Calculated properties

Crystal & System & Method & Remark & Binding energy (positive if bound) relative to interstitial F 8.0 Å into the In0.5Ga0.5As (Fermi level at the VBM of In0.5Ga0.5As) [eV] & Binding energy (positive if bound) relative to interstitial F 8.0 Å into the In0.5Ga0.5As (Fermi level at mid-gap of In0.5Ga0.5As) [eV] & Binding energy (positive if bound) relative to interstitial F 8.0 Å into the In0.5Ga0.5As (Fermi level at the CBM of In0.5Ga0.5As) [eV] \\
\hline
As dangling bond (back-bonded to two Ga and one In) with added F near the Al$_{2}$O$_{3}$/In$_{0.5}$Ga$_{0.5}$As(110) interface & 0.6 Å below interface 1 on the In$_{0.5}$Ga$_{0.5}$As side, top Al$_{2}$O$_{3}$/In$_{0.5}$Ga$_{0.5}$As(110) interface & HSE06 & one site in one model; the defect moves or rebonds away from this site; the site was built around H, so may be tight; a lower structure may be missing; the passivant doesn't stay bonded at the defect; not checked against measurements & 1.96 & 1.87 & 1.87 \\